Simulation summary

Crystal, System, Method, Remark, Energetically favoured charge state with EF at the top of the GaN valence band [e], Most stable defect charge when the Fermi energy is at the bottom of the GaN conduction band [e]
nitrogen vacancy near the Si3N4/GaN(1-100) interface, "6.3 Å into the GaN from interface 2, at a site bonded to 4 Ga", HISS, one site in one model; shallow levels aren't counted, 1, -1